First-principles data

HfZrO4 [Pc], C on O's site next to Sr on Hf's site, polar orthorhombic phase, Hf and Zr in alternate (001) planes, charge -2, at a 4-fold site of O, C1 symmetry, local vibrational mode: the only one, an asymmetric Zr-C-Hf stretch
functional: HSE06 at r2SCAN's lattice
remark: its lab check passed, but had no case like this
mode frequency (harmonic): 887 cm⁻¹

(0001) surface of β-Si$_{3}$N$_{4}$ bearing 6.0 NH$_{2}$ and 6.0 NH per square nanometer, band of the C-C stretch of CH2 bonded to C and Ru (mixed with the C-C stretch of CH3 bonded to C; the lower in wavenumber of 2 such; one mode per cell) at the reacting site after the step Ru(dmbd)(CO)3 → Ru(dmbd)(CO)2* + CO (dmbd = 2,3-dimethylbutadiene), in-plane cell area of 1.5 nm²
functional: rev-vdW-DF2
remark: such values missed their lab check in r2SCAN+rVV10; the product may have lower forms
harmonic normal-mode frequency: 1247 cm⁻¹

Ir(111) covered by a quarter monolayer of fcc-hollow O in a (2×2) structure, band of the bend of OH bonded to two Ir (the higher in wavenumber of 2 such; one mode per cell) at the reacting site after the step Ru(EtCp)2 → C14H17Ru* + H* (Ru(EtCp)2 dissociates at a C-H bond of an ethyl's CH3), in-plane cell area of 1.0 nm²
functional: GGA-PBEsol
remark: such values missed their lab check in r2SCAN+rVV10; the product may have lower forms
harmonic normal-mode frequency: 748 cm⁻¹

hydroxylated α-Al2O3(0001), with 15.3 bridging OH per nm², band of the O-H stretch of hydrogen-bonded OH bonded to two Al and Hf (one mode per cell) at the reacting site after the step O-H* + O-Hf(OH)3* → (O)2Hf(OH)2* + H2O (earlier: HfCl4 binds at O-H and loses Cl as HCl, then H2O replaces the grafted group's Cl with OH, releasing HCl (three times)), 1.4 nm² cell
functional: r2SCAN+rVV10
remark: such values missed their lab check in r2SCAN+rVV10; the product may have lower forms
harmonic normal-mode frequency: 3480 cm⁻¹
harmonic frequency ω of the deuterated analog (D for H): 2533 cm⁻¹

diamond-cubic Ge [Fd-3m], interstitial F next to interstitial F, at the measured lattice, charge 0, C2h symmetry, local vibrational mode: the highest of 4, shared by the defect's F and F
functional: HSE06
remark: the cell may be too small
ω$_{harm}$ (64-site cell, 1 k-point): 442 cm⁻¹

2H-MoS$_{2}$, N$_\text{S}$–N$_\text{S}$ center, 2H polytype, at the measured lattice, charge 0, D3h symmetry, local vibrational mode: the 4th highest of 4, mostly of atoms other than the defect's N and N, in a phonon gap
functional: r²SCAN
remark: its lab check passed, but had no case like this; the structure may be metastable in r2SCAN
mode frequency (harmonic): 263 cm⁻¹
harmonic wavenumber ν̃ with both of the defect's nitrogen-14 atoms replaced by nitrogen-15: 262 cm⁻¹

Ru(0001), with a quarter layer of O in hcp hollows (2×2), band of the symmetric C-H stretch of CH3 bonded to In (2 modes per cell) at the reacting site after the step InMe3 → InMe2* + Me*, in-plane cell area of 1.0 nm²
functional: r2SCAN+rVV10
remark: such values missed their lab check in r2SCAN+rVV10; the product may have lower forms
intensity-weighted mean harmonic frequency: 3022 cm⁻¹
anharmonic wavenumber estimated from a Morse potential: 2894 cm⁻¹
harmonic frequency ω of the deuterated analog (D for H): 2164 cm⁻¹

amorphous InGaZnO$_{4}$ with a surface OH density of 6.9 nm⁻², band of the O-H stretch of OH bonded to Ga (one mode per cell) at the reacting site before the step O-H* + SiMe3(NMe2) → O-SiMe3* + HNMe2, in-plane cell area of 1.2 nm²
functional: rev-vdW-DF2
remark: such values missed their lab check in r2SCAN+rVV10; one small patch, and a learned potential made the glass
harmonic normal-mode frequency: 3670 cm⁻¹

Mo(110) (clean), band of the antisymmetric Mo-O stretch of O bonded to three Mo (the lower in wavenumber of 2 such; one mode per cell) at the reacting site after the step OH* → O* + H* (earlier: OH is adsorbed alone), in-plane cell area of 1.1 nm²
functional: r2SCAN+rVV10
remark: such values missed their lab check in r2SCAN+rVV10; the product may have lower forms
harmonic normal-mode frequency: 349 cm⁻¹
harmonic frequency ω of the deuterated analog (D for H): 349 cm⁻¹

low-cristobalite SiO$_{2}$(101) (single-silanol coverage: 4.9 nm⁻²), band of the O-H stretch of hydrogen-bonded OH bonded to Si (the highest in wavenumber of 3 such; one mode per cell) at the reacting site after the step O-H* + Si(nPr)(OMe)3 → O-Si(OMe)3* + C3H8, in-plane cell area of 1.6 nm²
functional: r2SCAN+rVV10
remark: such values missed their lab check in r2SCAN+rVV10; the product may have lower forms
harmonic normal-mode frequency: 3620 cm⁻¹
harmonic frequency ω of the deuterated analog (D for H): 2637 cm⁻¹

Cu(111) (clean), band of the antisymmetric deformation of CH3 bonded to N (the lower in wavenumber of 2 such; one mode per cell) at the reacting site after the step SiMe3(NMe2) → SiMe3* + NMe2*, in-plane cell area of 0.9 nm²
functional: GGA-PBEsol
remark: such values missed their lab check in r2SCAN+rVV10; the product may have lower forms
harmonic normal-mode frequency: 1330 cm⁻¹

wurtzite GaN [P63mc], P on N's site next to interstitial Ga, charge +1, C1 symmetry, local vibrational mode: the 4th highest of 4 found about its light atoms, mostly of atoms other than the defect's P, in a phonon gap
functional: r²SCAN
remark: its lab check passed, but had no case like this
mode frequency (harmonic): 362 cm⁻¹

rock-salt MgO, B$_\text{Mg}$–B$_\text{Mg}$ center, charge +2, Ci symmetry, local vibrational mode: the 8th highest of 8, shared by the defect's B and B
functional: r²SCAN
remark: its lab check passed, but had no case like this
mode frequency (harmonic): 757 cm⁻¹
harmonic frequency with both ¹¹B atoms of the defect replaced by ¹⁰B: 779 cm⁻¹

clean, 2×1-reconstructed (001) face of silicon, gain peak (mostly the Sn-H stretch of SnH3 bonded to Ge) in the infrared difference spectrum (after less before, reacting groups only, field normal to the surface, 20 cm-1 line width) of the step SnH4(g) → SnH3* + H* (at neighbouring atoms of two dimers in one row (bare Ge and bare Ge)), in-plane cell area of 2.4 nm²
functional: r2SCAN+rVV10
remark: the product may have lower forms
harmonic normal-mode frequency: 1921 cm⁻¹

4H-SiC, O$_\text{i}$–C$_\text{i}$ center, 4H polytype, charge -1, Cs symmetry, local vibrational mode: the highest of 5 found about its light atoms, mainly a stretch of C-C
functional: r²SCAN
mode frequency (harmonic): 1400 cm⁻¹
harmonic vibrational wavenumber after ¹²C → ¹³C isotopic substitution of the defect's C: 1383 cm⁻¹
harmonic frequency with one ¹²C atom 1.41 Å from the defect's C replaced by ¹³C: 1365 cm⁻¹

bixbyite In$_{2}$O$_{3}$, N$_\text{O}$–Ge$_\text{In}$ center, charge +3, C1 symmetry, local vibrational mode: the highest of 2, mainly a stretch of O-N
functional: PBEsol at r2SCAN's lattice
remark: its lab check passed, but had no case like this
mode frequency (harmonic): 1105 cm⁻¹

bare Al(111), gain peak (mostly the rock of CH3 bonded to N; the 3rd highest in wavenumber of 3 such) in the infrared difference spectrum (after less before, reacting groups only, field normal to the surface, 20 cm-1 line width) of the step Hf(NMe2)4 → Hf(NMe2)3* + NMe2*, 1.1 nm² cell
functional: r2SCAN+rVV10
remark: such values missed their lab check in r2SCAN+rVV10; the product may have lower forms
harmonic normal-mode frequency: 1068 cm⁻¹

diamond (C), H$_\text{i}$–S$_\text{C}$ center, charge -1, Cs symmetry, local vibrational mode: the highest of 3, mainly a stretch of S-H
functional: RPBE at r2SCAN's lattice
mode frequency (harmonic): 3014 cm⁻¹

hydroxylated m-ZrO$_{2}$(001) with 7.5 bridging OH/nm², band of the O-H stretch of OH bonded to Hf and two Zr (one mode per cell) at the reacting site after the step O-H* + HfCl4 → O-HfCl3* + HCl, in-plane cell area of 1.1 nm²
functional: r2SCAN+rVV10
remark: such values missed their lab check in r2SCAN+rVV10; the product may have lower forms
harmonic normal-mode frequency: 3749 cm⁻¹
anharmonic wavenumber estimated from a Morse potential: 3560 cm⁻¹
harmonic frequency ω of the deuterated analog (D for H): 2728 cm⁻¹

hexagonal La$_{2}$O$_{3}$ [P-3m1], H$_\text{i}$–Al$_\text{La}$ center, charge -1, Cs symmetry, local vibrational mode: the 3rd highest of 7
functional: HSE06 at r2SCAN's lattice
ω$_{harm}$ (70-site cell, 1 k-point): 825 cm⁻¹

Rh(111) (clean), band of the twist of NH2 bonded to two Rh (2 modes per cell) at the reacting site after the step N2H4 → NH2* + NH2* (N2H4 dissociates at its N-N bond), in-plane cell area of 1.0 nm²
functional: r2SCAN+rVV10
remark: such values missed their lab check in r2SCAN+rVV10; the product may have lower forms
intensity-weighted mean harmonic frequency: 659 cm⁻¹
harmonic frequency ω of the deuterated analog (D for H): 468 cm⁻¹

ferroelectric orthorhombic HfO$_{2}$, C$_\text{O}$, charge -2, at a 4-fold site of O, C1 symmetry, local vibrational mode: the only one
functional: RPBE at r2SCAN's lattice
remark: its lab check passed, but had no case like this
mode frequency (harmonic): 868 cm⁻¹

h-BN [P6$_{3}$/mmc], C$_\text{B}$–Be$_\text{B}$ center, at the measured lattice, charge 0, Cs symmetry, local vibrational mode: the only one
functional: HSE06
remark: may lie within the host's longitudinal optical band
mode frequency (harmonic): 1584 cm⁻¹

bare TiN(100) surface, band of the antisymmetric Si-C stretch of CH3 bonded to Si (mixed with the rock of CH3 bonded to Si; the lower in wavenumber of 2 such; 2 modes per cell) at the reacting site after the step SiMe3Cl → SiMe3* + Cl*, in-plane cell area of 1.2 nm²
functional: r2SCAN+rVV10
remark: such values missed their lab check in r2SCAN+rVV10; the product may have lower forms
intensity-weighted mean harmonic frequency: 667 cm⁻¹